DFT results

clean (110)-oriented NiAl surface, surface Al atom (bonded to 6 Ni and 4 Al, and to I of the adsorbate; 0.1 Å above the adsorbate-free surface's top heavy atom; one of 2 alike) beside intact adsorbed TiI4, surface concentration Γ = 1.08 nm⁻²; r²SCAN+rVV10 (remark: at best metastable, as a reacted form is lower); minimum Al–Ni bond length 2.47 Å; maximum Al–Ni bond length 2.58 Å; shortest Al–Al bond length 2.83 Å; maximum Al–Al bond length 2.98 Å; Al–I bond length to the adsorbate 2.95 Å